- bare Si(100), with buckled dimers (p(2×2)), surface Si atom (bonded to 3 Si, and to Hf of the adsorbate; 0.2 Å below the adsorbate-free surface's top heavy atom) beside intact adsorbed HfCp(NMe2)3, coverage 0.85 per nm²: r2SCAN on r2SCAN+rVV10 geometries (remark: partly dissociated, with a bond stretched by over 18%) ground-state partial charge on Si from Bader analysis -0.08 e, final-state partial charge on Si from Bader analysis, including the charge of the core hole -1.38 e
- amorphous SiO₂ surface with OH at an areal density of 4.1 nm⁻², surface Si atom (bonded to 3 O, and to O of the adsorbate; 1.2 Å below the adsorbate-free surface's top heavy atom) beside reacted MeCHO (inserted into a surface Si-O bond), coverage 0.69 per nm²: r2SCAN on r2SCAN+rVV10 geometries (remark: one small patch, and a learned potential made the glass; the surface is metastable, as it has a lower form; other products may be lower) ground-state partial charge on Si from Bader analysis 3.23 e, final-state partial charge on Si from Bader analysis, including the charge of the core hole 3.50 e